DFT results

Compound, Symmetry, Case, Functional, Remark, Small-strain shear modulus [GPa]
hexagonal silicon carbide, P63mc, "4H phase, sheared along [2-1-10] on (0001), remaining stresses zero", r2SCAN meta-GGA, -, 173
hexagonal zinc oxide, P63mc, "B4 structure, fully relaxed (pure) shear in the (11-22)[11-2-3] system", r2SCAN meta-GGA, -, 48
cubic aluminum arsenide, F-43m, "(111)[1-10] shear loading, all other σij = 0", r2SCAN meta-GGA, -, 36
Pt, Fm-3m, "in shear on (111) along [1-10], other stresses relaxed", r2SCAN meta-GGA, "a lower, probably false magnetic state was set aside", 46
tetragonal molybdenum disilicide, I4/mmm, "C11b-type, sheared along [1-11] on the (110) plane, remaining stresses relaxed to zero", r2SCAN meta-GGA, -, 195
cubic tantalum nitride, Fm-3m, "(001)[110] shear loading, all other σij = 0", r2SCAN meta-GGA, "in r2SCAN the structure is unstable, or nearly so, even before it's strained", 45
cubic molybdenum, Im-3m, "(001)[100] shear loading, all other σij = 0", r2SCAN meta-GGA, -, 101
cubic purple plague, Fm-3m, "C1 fluorite lattice, fully relaxed shear along [100] on the (001) plane", r2SCAN meta-GGA, -, 55
trigonal silica, P3121, "trigonal α-quartz lattice, (11-20)[0001] shear loading, other strains unconstrained", r2SCAN meta-GGA, "the indices depend on the axes' setting, which may be turned 180° about c from the usual one", 50
cubic titanium nitride, Fm-3m, "(110)[1-10] shear loading, all other σij = 0", r2SCAN meta-GGA, -, 250
hexagonal silicon nitride, P63/m, "β-Si3N4 prototype, sheared along [-12-10] on (10-10), all other stresses zero", r2SCAN meta-GGA, -, 121
rhombohedral lithium tantalate, R3c, "LiNbO3 prototype, fully relaxed shear in the (11-20)[1-100] slip system", r2SCAN meta-GGA, -, 94
RuAl, Pm-3m, "in shear on (110) along [1-10], other stresses relaxed", r2SCAN meta-GGA, -, 92